First-principles data

Within LDA, Nb4Se3S5 in Cm (remark: doubtful: it includes the strain energy of another functional's geometry) is found to have an energy of mixing from NbSe2 and NbS2 in the P-3m1 structure of 0.453 meV/atom.